Computed values

TiZrSr<sub>2</sub>O<sub>6</sub> [I4/m, no. 87] was studied in rigid-ion Morse (force field) (remark: doubtful), where its E<sub>mix</sub> (ref. SrTiO<sub>3</sub> and SrZrO<sub>3</sub>, both I4/mcm) equals 1.964 meV atom⁻¹.